First-principles data

Cu1 Pt6 Zr1 (P4/mmm) was studied in PET-MAD-S 1.6 (machine-learned potential), where its formation energy per atom equals -0.67 eV/atom. Ca2 Co2 Mg1 (Immm) (in the Ca2MgRh2 lattice) was studied in PBEsol, where its bulk modulus equals 40 GPa.